Formula	System	Method	Remark	Hf 4f7/2 CLS relative to the substrate component [eV]
amino-functionalized (001) facet of monoclinic-phase HfO2, carrying 3.8 NH2 bridges and 3.8 OH bridges per nm²	surface Hf atom (bonded to 5 O and N, and to O of the adsorbate; 1.3 Å below the adsorbate-free surface's top heavy atom) beside intact adsorbed acetic acid, coverage = 0.95/nm2	HSE06 ΔSCF on r²SCAN+rVV10 geometries	its lab check passed, but had no case like this; the surface is metastable, as it has a lower form; at best metastable, as a reacted form is lower; a bond of the surface opens; less sure for a transition metal in a compound	-0.08